With SevenNet-l3i5 (machine-learned potential), we obtain for silver bismuthate (AgBiO$_3$) (R$\bar{3}$, No. 148) a formation energy per atom of -0.59 eV/atom.
Calculations on RbAu$_4$Tl$_6$ (P$\bar{6}$m2, No. 187) with PET-OMat-S (machine-learned potential) yield a formation energy per atom of -0.12 eV/atom.